First-principles data

According to GGA-PBE, tetragonal RuNiSi2 (ruthenium nickel silicide) [P4/mmm, no. 123] has an atomic volume of 12.0 Å³ per atom.